Calculated properties

Task: estimate the GGA-PBEsol result for a thin (10-11)-oriented layer of Ti<sub>3</sub>In<sub>2</sub> (parent-cubic {411} orientation, thickness of about 8 Å, with replacement of the outermost indium by cadmium).
Answer: near-Fermi-level density of states (DOS, window half-width ≈ 0.2 eV) 1.294 states/eV per atom, DOS spin polarization near E<sub>F</sub> -8.39 % and max. atomic spin moment m<sub>s</sub> 0.980 Bohr magnetons

Task: estimate the rVV10 result for a 2D form of PtSe<sub>2</sub> (platinum diselenide) (R-3m, No. 166) (1 ML).
Answer: ionisation energy 5.79 eV

Q: What does r²SCAN give for CuAg3Ge2S6 (P1)?
A: The density is 4.757 g cm⁻³, the average nearest-neighbor distance is 2.291 Å, the lattice parameter a is 6.523 Å, the unit cell dimension b is 6.674 Å, the unit-cell parameter c is 6.862 Å and the mean nearest-neighbour (NN) distance of copper for a coordination number of 4 is 2.301 Å.

Q: What does GGA-PBEsol give for a (110)-oriented MoPt<sub>2</sub>Ge<sub>3</sub> surface (Pmc2<sub>1</sub>, No. 26) (thickness t = 10.1 Å)?
A: The near-Fermi-level density of states (DOS, window half-width ≈ 0.2 eV) is 0.434 states/eV per atom.